Calculated properties

transition-state theory on rev-vdW-DF2//r2SCAN+rVV10 run on OH-terminated amorphous SiO2 (4.1 OH nm⁻²), reaction O-H* + Mo(PhEt)2 → O-Mo(PhEt)(PhEt·H)* (Mo(PhEt)2 = bis(ethylbenzene)molybdenum) at a full inhibitor layer of trimethoxy(propyl)silane (bound by Si(nPr)(OMe)3 + H* → SiC5H13O2* + CH4O; 2.8 per nm²), 1.45 nm² cell, gas at 10 Pa (remark: not checked against measurements; an unconfirmed saddle; one patch of a glass that a learned potential made; the product can fall back, so it assumes a further step that takes 1 s; the slab has a lower form; with estimated vibrations) finished: log₁₀ of the net reaction rate per surface site (s⁻¹) at 150 °C, side reactions ignored = -48.2, log₁₀ of the net reaction rate per surface site (s⁻¹) at 250 °C, side reactions ignored = -42.0, log₁₀ of the net reaction rate per surface site (s⁻¹) at 350 °C, side reactions ignored = -37.7